DFT results

MS2 predicts that Mg<sub>11</sub>PbGe<sub>12</sub>O<sub>36</sub> (C2, no. 5) has a calculated largest gap near E<sub>F</sub> of 1.900 eV and a calculated E<sub>LUMO</sub> − E<sub>HOMO</sub> of 1.900 eV.
evGW0@PBEsol predicts that Sc substituting for In in wolframite InTaO4 (P2/c) (1 in 4) has a calculated largest gap near E<sub>F</sub> of 5.641 eV and a calculated E<sub>LUMO</sub> − E<sub>HOMO</sub> of 5.641 eV.